Task: estimate the dielectric-dependent PBE0 result for GaN covered by a-Tb₀.₉Ta₀.₁O₁.₃₇N₀.₁₅ (remark: a learned potential made the glass; 4f levels left out).
Answer: calculated band gap of the dielectric 4.676 eV

Task: estimate the r²SCAN+rVV10 result for face-centered cubic Rh (111) with a trigonal La₂O₃ (0001) overlayer (remark: this method missed its lab check).
Answer: total (electronic + ionic) dielectric constant of the film's bulk phase along the interface normal 24.9 and optical permittivity ε_opt of the film material (bulk crystal, along the film normal) 4.42

Task: estimate the HSE06 hybrid DFT result for TiC(111)/4H-SiC(0001) interface with interstitial chlorine (3.05×10¹⁴ atoms/cm²) (remark: a lone dopant may differ; an idealized interface; the same calculation in r2SCAN failed its lab check on Si and Ge).
Answer: relative energy of the interstitial in the interior of 4H-SiC (main interface site = 0) 5.75 eV, energy of the interstitial configuration at the interface, measured from the primary interface site 0.00 eV and ΔE (main interface site → interstitial site in bulk TiC) 0.83 eV

Task: estimate the a dielectric-dependent hybrid+SOC result for the β-(AlₓGa₁₋ₓ)₂O₃ (x = 0.375)/β-Ga₂O₃ interface, pseudomorphic on β-Al₀.₂₅Ga₁.₇₅O₃(2̄01).
Answer: conduction-band edge of β-Ga₂O₃ above that of β-Al₀.₇₅Ga₁.₂₅O₃ -0.586 eV, calculated bandgap of β-Al₀.₇₅Ga₁.₂₅O₃ 5.817 eV and calculated bandgap of β-Ga₂O₃ 5.118 eV

Task: estimate the r²SCAN+rVV10 result for L12-ordered CuAu₃ (111) with a hexagonal AuSn (0001) overlayer.
Answer: ideal work of separation (W_sep) 1.83 J m⁻², smallest cross-interface atomic separation 2.51 Å and junction contact potential -0.63 eV

Task: estimate the a dielectric-dependent hybrid+SOC result for SrSn0.5Ti0.5O3/Sr0.5Pb0.5TiO3 on SrTiO3(001) (remark: this method failed a lab check: barrier for electrons).
Answer: conduction-band edge of Sr₀.₅Pb₀.₅TiO₃ above that of SrSn₀.₅Ti₀.₅O₃ -1.318 eV

Task: estimate the r²SCAN+rVV10 result for a film of NiAl (110) on B-terminated ReB₂ (0001) (rhenium diboride type).
Answer: separation work 2.80 J m⁻², W_adh (upper limit 2 × metal surface energy) 2.80 J m⁻², equilibrium wetting angle θ_eq 66 deg and interfacial separation 1.63 Å

Task: estimate the r²SCAN with HSE06's opening result for an a-SiO₂/mostly crystalline HfO₂ interface with a 50/50 Li/P mixed-oxide layer (remark: a learned potential made the glass).
Answer: calculated electronic band gap of the slab model 4.846 eV

Q: What does HSE06 with r²SCAN's spin-orbit shift give for HfSSe/SnS bilayer?
A: The calculated bandgap of SnS is 2.126 eV and the calculated bandgap of HfSSe is 1.411 eV.

Task: estimate the r²SCAN+rVV10 result for I4/mmm NbPd3(112) on Pbcn BiVO4(010).
Answer: smallest cross-interface atomic separation 1.91 Å and interfacial dipole -0.29 eV

Q: What does r²SCAN+rVV10 give for a film of La (111) on Hf-terminated SrHfO₃ (010) (orthorhombic perovskite type) (remark: this method failed a lab check: a work of adhesion's change between two substrates)?
A: The separation work is 1.79 J m⁻², the W_adh (upper limit 2 × metal surface energy) is 1.70 J m⁻² and the equilibrium wetting angle θ_eq is 0 deg.

Task: estimate the r2SCAN meta-GGA result for TiN(001)/Si(001) interface with B substituted for Si (1.35×10¹⁴ atoms/cm²) (remark: an idealized interface; this method failed its lab check).
Answer: energy change on moving the impurity from the main interface site to a substitutional site in the silicon interior 0.58 eV, E(Si site, 7th Si atomic layer) − E(main interface site) 0.50 eV, energy at the substitutional site in the third Si atomic layer relative to the main interface site 0.19 eV, energy at the substitutional site in the second Si atomic layer relative to the main interface site 0.00 eV and E(Si site, 1st atomic layer of Si) − E(main interface site) 0.15 eV

Task: estimate the r²SCAN+rVV10 with HSE06 band edges result for MoₓW₁₋ₓSe₂ (x = 0.25)/WS₂ bilayer.
Answer: conduction-band edge of Mo₀.₂₅W₀.₇₅Se₂ above that of WS₂ 0.191 eV

Task: estimate the HSE06+SOC result for the InₓGa₁₋ₓAs (x = 0.5)/In₀.₈₇₅Ga₀.₁₂₅As₀.₁₈₇₅P₀.₈₁₂₅ interface, pseudomorphic on InP(001).
Answer: conduction-band edge of In₀.₈₇₅Ga₀.₁₂₅As₀.₁₈₇₅P₀.₈₁₂₅ above that of In₀.₅Ga₀.₅As 0.213 eV, valence-band edge of In₀.₅Ga₀.₅As above that of In₀.₈₇₅Ga₀.₁₂₅As₀.₁₈₇₅P₀.₈₁₂₅ 0.321 eV, calculated bandgap of In₀.₅Ga₀.₅As 0.652 eV and calculated bandgap of In₀.₈₇₅Ga₀.₁₂₅As₀.₁₈₇₅P₀.₈₁₂₅ 1.185 eV

Task: estimate the r²SCAN+rVV10 with HSE06 band edges result for the orthorhombic Sr₂SnS₄ (010)/orthorhombic Sb₂Se₃ (100) heterointerface.
Answer: valence-band edge of Sr₂SnS₄ above that of Sb₂Se₃ -0.22 eV and conduction-band edge of Sr₂SnS₄ above that of Sb₂Se₃ 2.03 eV

Task: estimate the r²SCAN+rVV10 result for trigonal Rb₂PtC₂ (112̄0) with a H-phase Ti₂AlN (0001) overlayer (remark: this method failed a lab check: work of separation).
Answer: ideal work of separation (W_sep) 1.65 J m⁻²